Computed values

Calculations on electron attachment to an isolated SiH(SH) molecule with dissociation into neutral SiH and the SH⁻ anion with CCSD(T)//ωB97X-D3(BJ) (remark: not checked against measurements) yield a thermodynamic threshold energy at 0 K of 1.53 eV.
With scalar-relativistic r2SCAN, we obtain for an isolated pair of neutral Li and Hf atoms (lowest electronic state found, relative to the separate atoms) (remark: not checked against measurements; lacks spin-orbit coupling, which matters here) an interatomic potential energy U(r) at r = 1.3 Å of 9.009 eV, an interatomic potential energy U(r) at r = 1.4 Å of 6.168 eV, an interatomic potential energy U(r) at r = 1.5 Å of 4.325 eV, an interatomic potential energy U(r) at r = 1.6 Å of 3.090 eV, an interatomic potential energy U(r) at r = 1.8 Å of 1.483 eV and an interatomic potential energy U(r) at r = 2 Å of 0.479 eV.